Computed values

According to r2SCAN meta-GGA, Hg2As2O7 (P-1) has a mean Bader atomic volume of mercury of 18.9 Å3, a mean Bader atomic volume of arsenic of 7.9 Å3 and a mean Bader atomic volume of oxygen of 14.8 Å3.
According to r2SCAN meta-GGA, ordered YGa0.2Al0.8 (P4/mmm) has a bare intraband plasma frequency ħω_p of 3.67 eV, a smallest eigenvalue of the unscreened plasma frequency tensor of 3.29 eV, a lowest plasmon excitation energy of 13.71 eV, a plasmonic FOM (−Re ε/Im ε) at 633 nm of 0.05, a percentage of solar radiation absorbed by an opaque slab of 41 % and a VLT (10 nm film) of 15 %.
According to r2SCAN meta-GGA, monoclinic LaCu6 has an interband contribution to ε2 at 3 eV of 11 and an interband contribution to ε2 at 5 eV of 6.8.
According to r2SCAN meta-GGA, the Mg-Rh-Ga compound MgRh2Ga (P4/mmm) has an interband contribution to ε2 at 3 eV of 10 and an interband contribution to ε2 at 5 eV of 4.7.
According to r2SCAN meta-GGA, Nb6MoCo (I4/mmm) has a volume magnetization μ0M of 0.065 T and a degree of spin polarisation at the Fermi energy of 7 %.
At the r2SCAN meta-GGA level, silver magnesium chromium oxide (AgMgCr2O8) (C2/m) shows a first-neighbor distance r(Cr–O) of 1.59 angstrom, a first-neighbor distance r(Mg–O) of 2.07 angstrom and a first-neighbor distance r(Ag–O) of 2.17 angstrom.
According to r2SCAN+rVV10, ZnInGaTe2S2 (P1) has an effective mass of electrons of 0.20 m₀.
According to r2SCAN meta-GGA, CaVTeO6 (P-31c) has an elastic tensor component C11 of 246 GPa, an elastic tensor component C12 of 133 GPa, an elastic tensor component C13 of 56.6 GPa, an elastic tensor component C33 of 119 GPa, an elastic tensor component C44 of 43.9 GPa and an elastic tensor component C15 of 17.6 GPa.
At the r2SCAN+rVV10 level, CsBBr4 (Cmcm) shows a n(Cs 5p) per atom summed over filled states of 6.0, a DOS-weighted average of E − E_VBM over occupied Cs 5p states of -6.54 eV, a n(B 2p) per atom summed over filled states of 2.2, a n(Br 4p) per atom summed over filled states of 5.3 and a DOS-weighted average of E − E_VBM over occupied Br 4p states of -1.36 eV.
According to r2SCAN meta-GGA, MgBe2Se3 (Cc) has an E(VB) − E(VB−1) of 0.01 eV.
According to r2SCAN meta-GGA, the Fe-Co compound Fe4Co3 (Cm) has a formation energy per atom of -0.14 eV per atom.
At the r2SCAN+rVV10 level, ErOCl (R-3m) shows an effective mass of electrons of 1.30 m₀.